Computed values

| crystal | case | method | remark | reactive adsorption energy from the gas (negative if exothermic) [eV] |
|---|---|---|---|---|
| ZnEt2 adsorbed on bare anatase TiO2(001) | coverage 0.78 per nm², reacted: split into ZnC2H5 (on O and Ti) and C2H5 (on Ti), 1 Zn-C bond opened | ωB97M-V//r2SCAN+rVV10 | not checked against measurements; the real surface's reconstruction is left out; the surface is metastable, as it has a lower form; other products may be lower | -2.23 |
| PCl3(ads) on bare monoclinic-phase HfO2(-111) | coverage 0.76 per nm², reacted: split into PCl2 (on Hf and O) and Cl (on Hf), 1 P-Cl bond opened | RPBE-D3//r2SCAN+rVV10 | not checked against measurements; other products may be lower | -2.29 |